r2SCAN predicts that β-Ta2H (C222) has a shear modulus of 72.7 GPa, a Young's modulus of 196 GPa, a Poisson ratio of 0.35, a density of 15.6 g/cm³, a hydrostatic bulk modulus of 212 GPa and a universal anisotropy index of 0.18.
r2SCAN gives SrInGa2 (Pnma) a quadrupole coupling size (In) of 83.7 MHz and a highest NQR line (In) of 13.0 MHz.